Calculated properties

Compound & Space group & Case & Theory & Remark & Share of the equilibrium shape on {001} [%] \\
\hline
tetragonal In4AsSe3 & I4/mmm & - & r²SCAN+rVV10 & - & 8.1 \\
tetragonal In2BiAs & I-42d & - & r²SCAN+rVV10 & - & 2.4 \\
tetragonal PbGe3 & P-4m2 & - & r²SCAN+rVV10 & with most of the surface rearranged & 0.5 \\
Sr2NdMn2O7 & I4/mmm & - & DFT-r2SCAN & - & 42.9 \\
tetragonal La5PTe4 & I4/mmm & face: (0 0 1) & DFT-r2SCAN & - & 41.3 \\
tetragonal AgZn2GaSe4 & I-42m & - & r²SCAN+rVV10 & - & 2.9 \\
stannite Cu2HgSiTe4 & - & - & r²SCAN+rVV10 & - & 10.8 \\
tetragonal ordered Mg0.4Hg0.6Se & I-4m2 & face: (0 0 1) & DFT-r2SCAN & - & 43.5 \\